monoclinic HfO$_{2}$ in P2$_{1}$/c, carbon-magnesium pair (CO–MgHf) by HSE06 => binding energy (positive if they attract) (Fermi level at mid-gap) 3.21 eV, binding energy (positive if they attract) (Fermi level at the conduction band's bottom) -1.52 eV, binding energy (positive if they attract) (between neutral defects) 5.25 eV
corundum (Al$_{2}$O$_{3}$), carbon-carbon pair (CO–CO) by HSE06 (remark: a level of C_O–C_O may be missing) => binding energy (positive if they attract) (C_O(0) + C_O(+2) → C_O–C_O(+2)) 5.72 eV, binding energy (positive if they attract) (C_O(0) + C_O(+1) → C_O–C_O(+1)) 4.99 eV, binding energy (positive if they attract) (C_O(0) + C_O(0) → C_O–C_O(0)) 3.69 eV, binding energy (positive if they attract) (C_O(-1) + C_O(0) → C_O–C_O(-1)) 2.65 eV, binding energy (positive if they attract) (C_O(-1) + C_O(-1) → C_O–C_O(-2)) 1.11 eV
ZnO, silicon-tin pair (SiZn–SnZn) by HSE06 => binding energy (positive if they attract) (Si_Zn(+2) + Sn_Zn(+1) + e⁻ → Si_Zn–Sn_Zn(+2)) 0.31 eV
alpha-quartz SiO2 in P3221, Mg on Si's site next to interstitial K by PBE0 (remark: the host may rearrange around Mg_Si–K_i(+1); Mg_Si–K_i(+1) may not be converged; the host may rearrange around Mg_Si(0)) => binding energy (positive if they attract) (Mg_Si(0) + K_i(+1) → Mg_Si–K_i(+1)) 1.91 eV
GaN, magnesium-zinc pair (MgGa–ZnGa) by HSE06 => binding energy (positive if they attract) (Fermi level at the valence band's top) 0.26 eV, binding energy (positive if they attract) (Fermi level at mid-gap) -0.50 eV, binding energy (positive if they attract) (Fermi level at the conduction band's bottom) -0.50 eV, binding energy (positive if they attract) (between neutral defects) 0.26 eV
InGaZnO$_{4}$ in P2/m, nitrogen-vacancy pair (NO–VZn), an ordered alloy by HSE06 (remark: N_O–v_Zn(+3) can rearrange into a lower defect; the host may rearrange around N_O–v_Zn(+3); N_O–v_Zn can rearrange into a lower defect; N_O(+4) may not be converged) => binding energy (positive if they attract) (N_O(+4) + v_Zn(-1) → N_O–v_Zn(+3)) 5.08 eV
baddeleyite (ZrO$_{2}$), strontium-strontium pair (SrZr–SrZr) by PBE0 => binding energy (positive if they attract) (Sr_Zr(-2) + Sr_Zr(-2) → Sr_Zr–Sr_Zr(-4)) -0.54 eV
alpha-quartz GeO2 in P3121, vacancy of Ge next to interstitial H by PBE0 (remark: v_Ge–H_i can rearrange into a lower defect; v_Ge can rearrange into a lower defect) => binding energy (positive if they attract) (v_Ge(-1) + H_i(+1) → v_Ge–H_i(0)) 2.95 eV, binding energy (positive if they attract) (v_Ge(-2) + H_i(+1) → v_Ge–H_i(-1)) 3.25 eV
β-Si3N4 in P63/m, C on Si's site next to a vacancy of Si by HSE06 (remark: C_Si–v_Si can rearrange into a lower defect; v_Si can rearrange into a lower defect) => binding energy (positive if they attract) (C_Si(0) + v_Si(0) → C_Si–v_Si(0)) 2.36 eV
Si, gold-sodium pair (Au$_\text{Si}$–Na$_\text{i}$) by r²SCAN => binding energy (positive if they attract) (Au_Si(0) + Na_i(+1) → Au_Si–Na_i(+1)) 0.27 eV, binding energy (positive if they attract) (Au_Si(-1) + Na_i(+1) → Au_Si–Na_i(0)) 0.64 eV
HfZrO$_{4}$ in Pc, aluminum-silicon pair (AlHf–SiHf), an ordered alloy by r²SCAN (remark: some electrons of Al_Hf–Si_Hf(-3) may be the host's own; some electrons of Si_Hf(-2) may be the host's own) => binding energy (positive if they attract) (Al_Hf(-1) + Si_Hf(-2) → Al_Hf–Si_Hf(-3)) 0.50 eV
h-BN in P63/mmc, C on N's site next to a vacancy of B by HSE06 (remark: C_N–v_B can rearrange into a lower defect; v_B can rearrange into a lower defect) => binding energy (positive if they attract) (Fermi level at mid-gap) 1.13 eV